* In4P4SZn [R3m, No. 160]: hybrid DFT (HSE06) electron complexity factor (HSE06) 0.9, smallest principal electron effective mass (HSE06) 0.12 m_e, effective mass m* of electrons along the axis of largest mass from the HSE06 hybrid functional 0.12 m_e, HSE06 minimum direct CB1–CB2 splitting near the CBM 0.64 eV, assured electron complexity factor (HSE06) 0.9, assured HSE06 electron DOS effective mass 0.11 m_e
* ordered In0.5Al0.5Sb [P-4m2, No. 115]: hybrid DFT (HSE06) electron complexity factor (HSE06) 1.3, smallest principal electron effective mass (HSE06) 0.10 m_e, effective mass m* of electrons along the axis of largest mass from the HSE06 hybrid functional 0.13 m_e, HSE06 minimum direct CB1–CB2 splitting near the CBM 0.25 eV, assured electron complexity factor (HSE06) 0.9, assured HSE06 electron DOS effective mass 0.07 m_e